Task: estimate the GGA-PBEsol result for LiLu2NbO6 (R3, no. 146) (keeping the LiSc2NbO6 lattice).
Answer: static relative permittivity 15.9

Q: What does r2SCAN meta-GGA give for La2PtNiB2N2 (P-4m2)?
A: The phonon-limited basal-plane resistivity at 300 K is 33.77 uOhm cm, the c-axis electron-phonon resistivity at 300 K is 37.92 uOhm cm, the EPC constant λ is 0.708 and the electron MFP at 300 K is 4.532 nm.